Hf3Al3C5 (space group P63/mmc), (0001) surface, ending in AlC over Al by r²SCAN => work function φ 4.30 eV
Zr6O11 (zirconium oxide) (space group Pmm2), (100) slab, Zr3O5-terminated, with Zr3O6 beneath by r²SCAN => work function φ 2.73 eV
intermetallic Zr3Cu(110) (space group P4/mmm), Zr3Cu-terminated, with Zr3Cu beneath by r²SCAN => work function φ 3.86 eV
PrRu4Sb12 (space group Im-3), (110) surface, ending in Ru2Sb2 over 2 Sb by r²SCAN => work function φ 4.59 eV
Y2Co12P7 (yttrium cobalt phosphide) (space group P-6), (0001) slab, YCo6P4-terminated, with YCo6P3 beneath by r²SCAN => work function φ 4.48 eV
Ba2AgAuP2 (barium silver gold phosphide) (space group P-6m2), (10-12) slab, AgP-terminated, with 2 Ba beneath by r²SCAN+rVV10 => work function φ 2.74 eV
Ag2CdGeTe3Se(010) (space group Cm), AgTe-terminated, with AgTe beneath by r²SCAN+rVV10 => work function φ 5.43 eV
Heusler Fe2CrSi(110), Fe2CrSi-terminated, with Fe2CrSi beneath by r²SCAN => work function φ 4.87 eV
lanthanum sesquicarbide(211) (space group I-43d), La-terminated, with C and C beneath by r²SCAN => work function φ 2.20 eV
intermetallic Pr2Ni2Sn(001) (space group Immm), Pr-terminated, with Ni2Sn beneath by r²SCAN => work function φ 2.05 eV
rock-salt yttrium monotelluride(110), terminated by a half-occupied layer of YTe, with YTe beneath by r²SCAN+rVV10 => work function φ 2.85 eV
FeCoB (space group Fmmm), (010) surface, ending in half a plane of Fe over 2 Co by r²SCAN => work function φ 4.23 eV
hR3-calcium disilicide(10-14), Si-terminated, with Ca beneath by r²SCAN => work function φ 3.26 eV
tetragonal BaNi2As2 (space group I4/mmm), (101) surface, ending in half a plane of Ba over Ni by r²SCAN => work function φ 2.48 eV
intermetallic La2PdPt(001) (space group Amm2), La-terminated, with Pt beneath by r²SCAN => work function φ 2.45 eV
LaNi2Si (space group R-3m), (0001) surface, ending in Ni over Si by r²SCAN => work function φ 4.90 eV